{"compound": "amorphous HfO2 with 6.7 OH per nm²", "system": "surface Hf atom (bonded to 6 O, and to F of the adsorbate; 3.1 Å below the adsorbate-free surface's top heavy atom) beside intact adsorbed SiF4, coverage 0.84 per nm²", "method": "PBEsol ΔSCF on r2SCAN+rVV10 geometries", "remark": "its lab check passed, but had no case like this; one small patch, and a learned potential made the glass; its calibration, in a metal, may not carry over; less sure for a transition metal in a compound", "core-level Hf 4f7/2 binding energy (from the vacuum level of the adsorbate-free surface, calibrated to one measured line) [eV]": 20.86}
{"compound": "dried amorphous SiO2, with strained, exposed Si and 1.4 free OH per nm²", "system": "Hf atom (bonded to 3 N and 5 C, and to O of the surface) of intact adsorbed HfCp(NMe2)3, coverage 0.69 per nm²", "method": "r2SCAN ΔSCF on r2SCAN+rVV10 geometries", "remark": "its lab check passed, but had no case like this; one small patch, and a learned potential made the glass; the surface is metastable, as it has a lower form; partly dissociated, with a bond stretched by over 18%; its calibration, in a metal, may not carry over; less sure for a transition metal in a compound", "core-level Hf 4f7/2 binding energy (from the vacuum level of the adsorbate-free surface, calibrated to one measured line) [eV]": 22.41}
{"compound": "bare α-Al2O3(0001)", "system": "Hf atom (in HfI3; bonded to 3 I, and to 3 O of the surface) of reacted HfI4 (split into HfI3 (on Al and O) and I (on Al)), coverage 0.73 per nm²", "method": "PBEsol ΔSCF on r2SCAN+rVV10 geometries", "remark": "its lab check passed, but had no case like this; its calibration, in a metal, may not carry over; other products may be lower; less sure, as electrons probably drifted into a level that the hole pulls down; less sure for a transition metal in a compound", "core-level Hf 4f7/2 binding energy (from the vacuum level of the adsorbate-free surface, calibrated to one measured line) [eV]": 22.38}
{"compound": "gaseous tetrakis(dimethylamido)hafnium (Hf(NMe2)4)", "system": "Hf atom (bonded to 4 N), molecule in isolation", "method": "PBEsol ΔSCF on r2SCAN+rVV10 geometries", "remark": "its lab check passed, but lacked some of these elements; its calibration, in a metal, may not carry over; less sure for a transition metal in a compound", "core-level Hf 4f7/2 binding energy (from the vacuum level, calibrated to one measured line) [eV]": 19.92}